Within r²SCAN+rVV10, HfO2 in the tetragonal P42/nmc phase with 6.25% aluminum and 6.25% phosphorus substitution on the cation sublattice (fully relaxed, single Hf28Al2P2O64 SQS) (remark: not checked against measurements; the tetragonal cell is distorted, and is tetragonal only on average) is found to have a BH of 215 GPa and a GH of 62 GPa.
Y-doped polar orthorhombic Hf0.5Zr0.5O2 (Pca2₁) with Y on 6.25% of cation sites and charge-compensating vacancies on 1.56% of O sites (fully relaxed, single Hf15Zr15Y2O63 SQS) was studied in PBEsol (remark: not checked against measurements), where its BH equals 208 GPa and its GH equals 99 GPa.
Within r2SCAN, HfO2, polar orthorhombic Pca21 structure, O sublattice 3.12% vacant with no charge compensation (supercell of Hf32O62, σij = 0 for all components) (remark: not checked against measurements) is found to have a BH of 215 GPa and a GH of 116 GPa.
La-doped polar orthorhombic Hf0.75Zr0.25O2 (Pca2₁) with La on 6.25% of cation sites and charge-compensating vacancies on 1.56% of O sites (fully relaxed, single Hf23Zr7La2O63 SQS) was studied in LDA (remark: not checked against measurements), where its BH equals 218 GPa and its GH equals 105 GPa.
polar orthorhombic Hf0.5Zr0.5O2 with Ce substituting for 3.12% of the cations (fully relaxed, single Zr16Hf15CeO64 SQS) was studied in PBEsol (remark: not checked against measurements), where its BH equals 213 GPa and its GH equals 106 GPa.
Gd,F-codoped polar orthorhombic ZrO2 (Pca2₁) with Gd on 12.5% of cation sites and F on 6.25% of anion sites (fully relaxed, single Zr28Gd4O60F4 SQS) was studied in r²SCAN+rVV10 (remark: not checked against measurements), where its BH equals 203 GPa and its GH equals 98 GPa.
ZrO2:La,Mo (6.25 and 3.12 cat%, respectively) in the monoclinic P21/c phase (fully relaxed, single Zr29La2MoO64 SQS) was studied in r²SCAN+rVV10 (remark: not checked against measurements), where its BH equals 140 GPa and its GH equals 82 GPa.